- a-Al2O3 with a surface OH coverage of 7.2 per nm², reaction O-H* + MoO2Cl2 → O-MoO2Cl* + HCl at a full inhibitor layer of methanesulfonic acid (bound by MeSO3H + OH* → CH3SO3* + H2O; 3.6 per nm²), 1.11 nm² cell: ωB97M-V//r²SCAN+rVV10 (remark: not checked against measurements; one patch of a glass that a learned potential made; the slab has a lower form) saddle-point energy relative to the isolated reactants 1.05 eV, activation barrier from the adsorbed state 2.03 eV, reaction energy before product desorption, relative to the separated reactants 0.09 eV, reaction energy including product desorption, relative to the separated reactants 0.30 eV
- a-SiO2 with a surface OH coverage of 4.1 per nm², reaction O-H* + MoO2Br2 → O-MoO2Br* + HBr at a full inhibitor layer of bis(dimethylamino)dimethylsilane (bound by SiMe2(NMe2)2 + H* → SiC4H12N* + C2H7N; 2.1 per nm²), less one molecule per cell,, 1.45 nm² cell: r²SCAN+rVV10 (remark: not checked against measurements; a higher saddle may lie on the way; an unconfirmed saddle; one patch of a glass that a learned potential made; the reference layer relaxed to a lower form; the slab has a lower form) saddle-point energy relative to the isolated reactants -0.08 eV, activation barrier from the adsorbed state 0.70 eV, transition-state energy difference between the inhibited and uninhibited surfaces (inhibited − uninhibited, each at its best site) -0.03 eV
- Ru (0001), bare, reaction Ru(chd)(CO)3 → Ru(chd)(CO)2* + CO* (Ru(chd)(CO)3 = tricarbonyl(1,3-cyclohexadiene)ruthenium) at a full inhibitor layer of acetylacetone (enol) (bound by Hacac → C5H7O2* + ½ H2; 2.5 per nm²), 1.57 nm² cell: rev-vdW-DF2//r²SCAN+rVV10 (remark: not checked against measurements; the inhibitors move aside, over an unknown barrier; the top may be a constrained point on the way into the layer) saddle-point energy relative to the isolated reactants 0.72 eV, transition-state energy difference between the inhibited and uninhibited surfaces (inhibited − uninhibited, each at its best site) 4.16 eV
- bare TiN(100), reaction Ru(tmm)(CO)3 → Ru(tmm)(CO)2* + CO* (Ru(tmm)(CO)3 = tricarbonyl(trimethylenemethane)ruthenium) at a full inhibitor layer of benzotriazole (bound by benzotriazole → C6H4N3* + ½ H2; 5.0 per nm²), 1.78 nm² cell: rev-vdW-DF2//r²SCAN+rVV10 (remark: not checked against measurements; a surface atom is drawn up, over an unknown barrier; from a constrained structure, not a true saddle; its electronic state is in doubt) saddle-point energy relative to the isolated reactants 6.09 eV, activation barrier from the adsorbed state 6.40 eV, transition-state energy difference between the inhibited and uninhibited surfaces (inhibited − uninhibited, each at its best site) 6.38 eV
- a-HfO2 with a surface OH coverage of 6.7 per nm², reaction [C2H5O]* + Ru(EtCp)2 → EtCp* + [C2H5O]Ru(EtCp) (Ru(EtCp)2 = bis(ethylcyclopentadienyl)ruthenium) at a full inhibitor layer of ethanol (bound by EtOH + OH* → C2H5O* + H2O; 5.9 per nm²), 1.19 nm² cell: ωB97M-V//r²SCAN+rVV10 (remark: not checked against measurements; an inhibitor lifts off the surface, over an unknown barrier; from a constrained structure, not a true saddle; one patch of a glass that a learned potential made) saddle-point energy relative to the isolated reactants 4.35 eV, activation barrier from the adsorbed state 5.27 eV
- W (110), bare, reaction [C5H4N]* + HfCp2Me2 → Me* + [C5H4N]Hf(C5H5)2Me* (HfCp2Me2 = bis(cyclopentadienyl)dimethylhafnium) at a full inhibitor layer of pyridine (bound by pyridine → C5H4N* + ½ H2; 4.7 per nm²), 1.48 nm² cell: optB88-vdW//r²SCAN+rVV10 (remark: not checked against measurements; a higher saddle may lie on the way; from a constrained structure, not a true saddle) saddle-point energy relative to the isolated reactants 2.07 eV, activation barrier from the adsorbed state 2.89 eV
- amorphous Si3N4 with 4.3 NH2 and 4.3 NH per nm², reaction [C6H5S]* + HfCp(NMe2)3 → NMe2* + [C6H5S]Hf(C5H5)(NMe2)2 (HfCp(NMe2)3 = (cyclopentadienyl)tris(dimethylamido)hafnium) at a full inhibitor layer of benzenethiol (bound by PhSH + NH2* → C6H5S* + NH3; 3.4 per nm²), less one molecule per cell,, 1.16 nm² cell: rev-vdW-DF2//r²SCAN+rVV10 (remark: not checked against measurements; from a constrained structure, not a true saddle; its edge-sharing tetrahedra may be unusually reactive; one patch of a glass that a learned potential made; the slab has a lower form) saddle-point energy relative to the isolated reactants 3.33 eV, activation barrier from the adsorbed state 4.11 eV
- Cu (111), bare, reaction [C6H13S]* + Ru(tmm)(CO)3 → [C6H13S]Ru(tmm)(CO)2* + CO (Ru(tmm)(CO)3 = tricarbonyl(trimethylenemethane)ruthenium) at a full inhibitor layer of hexanethiol (bound by HexSH → C6H13S* + ½ H2; 6.1 per nm²), 1.48 nm² cell: optB88-vdW//r²SCAN+rVV10 (remark: not checked against measurements; a structure isn't fully relaxed; from a constrained structure, not a true saddle; its electronic state is in doubt) saddle-point energy relative to the isolated reactants 9.37 eV, activation barrier from the adsorbed state 9.74 eV